Calculated properties

| compound | case | method | remark | energy relative to AbbA BccB stacking [meV per unit cell] | interlayer spacing between the facing atomic planes [Å] | electrostatic potential step (vacuum above minus below) [mV] |
|---|---|---|---|---|---|---|
| bilayer of GaSe-type In2SSe (Se-In-In-S from the bottom) on InSe midway between AbbA BccB and AbbA CaaC stacking | stacking notation starts at the bottom, capitals mark anions, common in-plane lattice imposed on the layers | LDA | not checked against measurements | 19.50 | 3.041 | -202.9 |